First-principles data

Formula & Symmetry & System & Theory & Remark & Result \\
\hline
ferroelectric lithium metaniobate & - & silicon replacing lithium (Si_{Li}) & r2SCAN with HSE06 band edges + a polaron self-interaction correction & such peaks were too low in GaN & emission peak energy for radiative hole capture in charge state +2 3.66 eV \\
IGZO & R3m & tungsten replacing gallium (W_{Ga}) & r2SCAN with HSE06 band edges & an unsure finite-size correction; such peaks were too low in GaN & emission peak energy for radiative hole capture in charge state +2 1.20 eV \\
zinc blende aluminium antimonide & - & phosphorus replacing aluminum (P_{Al}) & r2SCAN+rVV10 with HSE06 band edges & such peaks were too low in GaN & vertical emission energy for radiative electron capture by the +1 state 0.85 eV \\
antimonselite (diantimony triselenide) & - & silicon replacing antimony (Si_{Sb}), substitutional on Wyckoff letter c (multiplicity 4), selenium coordination number 5, mean neighbour distance 2.84 Å & r2SCAN+rVV10 with HSE06 band edges & a lower state may be missing; such peaks were too low in GaN; this method missed its lab check on levels & emission peak energy for radiative hole capture in charge state -1 0.38 eV \\
hexagonal boron nitride & - & tungsten replacing boron (W_{B}) & r2SCAN+rVV10 with HSE06 band edges & such peaks were too low in GaN & emission peak energy for radiative hole capture in charge state 0 2.37 eV \\
corundum (aluminum(III) oxide) & - & phosphorus replacing oxygen (P_{O}) & r2SCAN with HSE06 band edges & such peaks were too low in GaN; this method missed its lab check on levels & emission peak energy for radiative hole capture in charge state -1 3.42 eV \\
1T-hafnium(IV) sulfide & P-3m1 & tin replacing hafnium (Sn_{Hf}) & r2SCAN+rVV10 with HSE06 band edges & a charge may not be stable; such peaks were too low in GaN & emission peak energy for radiative hole capture in charge state -1 1.21 eV \\
4H-carborundum & P6_3mc & yttrium replacing carbon (Y_{C}), substitutional site 2a, coordination number 4 with Si ligands, mean bond length at the site 1.89 Å & r2SCAN with HSE06 band edges & such peaks were too low in GaN; this method missed its lab check on levels & emission peak energy for radiative hole capture in charge state -1 2.34 eV \\
rutile tin(IV) oxide & - & palladium replacing tin (Pd_{Sn}) & r2SCAN with HSE06 band edges & such peaks were too low in GaN & vertical emission energy for radiative electron capture by the +1 state 1.63 eV \\
zinc blende GeSi & - & hydrogen in an interstitial position (H_{i}) & r2SCAN with HSE06 band edges & such peaks were too low in GaN & emission peak energy for radiative hole capture in charge state 0 0.70 eV \\
wurtzite AlN & P63mc & interstitial Ar & r2SCAN with HSE06 band edges & the carriers may be the host's own; a lower state may be missing; not converged with the cell's size; such peaks were too low in GaN & vertical emission energy for radiative electron capture by the +1 state 2.73 eV \\
monoclinic hafnium(IV) oxide & - & yttrium replacing hafnium (Y_{Hf}) & r2SCAN with HSE06 band edges + a polaron self-interaction correction & a charge may not be stable; such peaks were too low in GaN; this method missed its lab check on levels & vertical emission energy for radiative electron capture by the 0 state 3.89 eV \\
Al7BN8 & Cm & interstitial Zn, an ordered alloy & r2SCAN with HSE06 band edges & a lower state may be missing; the guest may have taken a host atom's site; such peaks were too low in GaN & emission peak energy for radiative hole capture in charge state +1 1.48 eV \\
c-diindium trioxide & - & lanthanum replacing indium (La_{In}), substitutional on Wyckoff letter d (multiplicity 24), surrounded by 6 oxygen atoms averaging 2.19 Å away & r2SCAN with HSE06 band edges + a polaron self-interaction correction & a charge may not be stable; such peaks were too low in GaN & vertical emission energy for radiative electron capture by the +1 state 1.36 eV \\
2H-MoTe2 & P63/mmc & Ru on Mo's site & r2SCAN+rVV10 with HSE06 band edges & such peaks were too low in GaN & emission peak energy for radiative hole capture in charge state 0 0.48 eV \\
2H-moly disulfide & P6_3/mmc & carbon replacing molybdenum (C_{Mo}) & r2SCAN+rVV10 with HSE06 band edges & such peaks were too low in GaN & vertical emission energy for radiative electron capture by the 0 state 0.82 eV \\